Relaxed structures from a DFT study of an ordered monolayer of the phosphonic acid C11H26NO3P (R-PO(OH)2 → RPO3H* + H*, R = 11-aminoundecyl, H* on a surface anion) on bare AlN(10-10)

They can include metastable forms, forms that only their symmetry keeps from distorting, and reference structures, such as a clean host or a free molecule. Many lattices were held, and may come from another functional. Learned potentials proposed many of the starting structures, and made any amorphous part.

A slab (40 Al, 22 C, 52 H, 42 N, 6 O and 2 P atoms), relaxed in rev-vdW-DF2 with the first 40 atoms held:
164
Lattice="-1.9475 10.235 0 -7.8182 1.4622 0 0 0 48" pbc="T T F"
N -2.256 0.931 1
N -7.336 3.856 1
N -4.598 5.318 1
N -1.861 6.78 1
N -6.941 9.704 1
Al -6.512 2.313 1.201
Al -3.774 3.775 1.201
Al -1.037 5.237 1.201
Al -6.117 8.161 1.201
Al -3.379 9.623 1.201
Al -1.162 2.178 1.763
N -4.794 2.39 1.84
N -2.057 3.852 1.84
Al -6.243 5.102 1.763
Al -3.505 6.564 1.763
N -7.137 6.777 1.84
N -4.399 8.239 1.84
Al -8.585 9.489 1.763
Al -5.847 10.951 1.763
N -9.48 11.163 1.84
N -0.898 1.683 3.64
N -5.979 4.608 3.64
N -3.241 6.07 3.64
N -8.321 8.994 3.64
N -5.583 10.456 3.64
Al -0.01 0.019 3.68
Al -5.09 2.944 3.68
Al -2.352 4.406 3.68
Al -7.433 7.33 3.68
Al -4.695 8.792 3.68
Al -2.541 1.465 4.512
N -6.175 1.681 4.535
N -3.437 3.143 4.535
Al -7.621 4.389 4.512
Al -4.884 5.851 4.512
N -8.517 6.067 4.535
Al -2.146 7.314 4.512
N -5.78 7.529 4.535
N -3.042 8.991 4.535
Al -7.226 10.238 4.512
N -2.284 0.952 6.334
Al -6.46 2.196 6.341
N -7.36 3.869 6.32
N -4.607 5.346 6.345
Al -8.794 6.595 6.337
N -1.865 6.811 6.325
Al -6.05 8.058 6.349
Al -3.331 9.518 6.35
N -6.94 9.731 6.335
Al -3.715 3.655 6.355
Al -1.195 2.208 7.226
N -4.828 2.406 7.238
N -2.061 3.897 7.224
Al -6.27 5.106 7.206
Al -3.497 6.602 7.225
N -7.137 6.794 7.232
Al -8.584 9.517 7.227
N -9.5 11.181 7.239
Al -3.912 0.74 7.28
N -4.417 8.272 7.291
Al -0.035 0.037 9.024
N -0.937 1.684 9.007
N -6.016 4.578 9.032
Al -7.42 7.313 9.022
N -8.284 8.981 9.008
Al -5.061 2.929 9.065
Al -2.368 4.368 9.057
N -3.19 6.09 9.05
Al -4.687 8.815 9.115
N -5.586 10.468 9.13
Al -4.859 5.802 9.727
N -6.188 1.661 9.882
N -3.479 3.211 9.874
Al -7.666 4.363 9.923
N -8.5 6.044 9.866
N -5.728 7.437 9.935
N -3.008 8.965 9.918
Al -2.592 1.61 10
Al -2.084 7.327 9.955
Al -7.253 10.238 9.976
H -6.397 1.888 10.875
H -8.553 6.326 10.865
H -6.035 7.591 10.926
H -3.017 9.29 10.911
O -7.579 3.824 11.587
O -1.672 6.971 11.631
O -2.077 1.268 11.66
O -7.26 9.689 11.653
O -7.339 7.238 12.308
P -0.677 1.331 12.376
P -8.088 8.547 12.369
O -1.978 10.21 12.442
H -5.931 3.697 13.63
H -1.117 3.179 13.806
C -0.951 2.1 13.98
H -5.608 9.107 14.027
H -8.579 10.178 14.024
C -8.461 9.081 14.051
H -1.64 7.198 14.275
H -1.891 1.676 14.374
C -6.277 3.979 14.641
H -3.421 4.105 14.624
H -6.396 5.081 14.631
H -7.457 2.218 15.017
C -7.617 3.307 14.957
H -7.321 7.508 14.989
C -6.061 9.258 15.026
C -7.441 8.601 15.09
H -3.246 9.26 15.221
H -6.164 10.355 15.154
H -5.081 2.461 15.595
C -3.884 4.257 15.618
C -5.24 3.555 15.682
H -4.027 5.351 15.728
H -1.058 4.422 15.913
H -5.009 7.602 15.929
H -7.939 3.625 15.964
C -5.139 8.688 16.106
H -7.868 8.774 16.095
C -3.766 9.352 16.195
H -3.901 10.439 16.366
H -2.742 2.672 16.545
H -8.826 10.912 16.499
H -5.664 3.71 16.694
C -2.951 3.747 16.719
C -1.631 4.5 16.857
H -1.835 5.578 17.004
H -6.703 5.91 17.087
H -2.719 7.694 17.113
H -5.642 8.772 17.089
C -2.893 8.77 17.312
C -9.368 10.943 17.464
H -6.647 11.022 17.586
H -7.598 1.783 17.669
H -3.489 3.788 17.686
H -0.691 2.883 17.947
C -0.778 3.986 18.021
H -4.46 5.887 18.124
C -7.194 6.052 18.069
H -7.268 7.146 18.214
H -3.436 8.817 18.274
H -8.313 9.286 18.378
H -2.411 0.906 18.547
C -8.463 10.37 18.554
C -7.106 11.073 18.593
H -5.314 1.917 18.793
H -1.306 4.191 18.972
H -6.26 4.35 19.026
C -4.877 6.006 19.14
C -6.305 5.45 19.16
H -4.895 7.093 19.333
H -5.96 9.425 19.423
H -8.967 10.448 19.537
C -2.824 0.978 19.569
C -6.121 10.502 19.612
H -2.979 2.063 19.763
H -3.926 4.385 19.988
N -3.93 5.405 20.087
H -6.758 5.625 20.156
H -0.946 0.806 20.41
N -1.859 0.351 20.481
H -6.548 10.578 20.632
H -4.212 5.605 21.05
H -2.165 0.452 21.453
